DFT results

Formula & Symmetry & Method & V/N [Å3/atom] \\
\hline
CaSeO$_4$ (calcium selenate) & I4$_1$/a & PET-OMAD-S (machine-learned potential) & 12.3 \\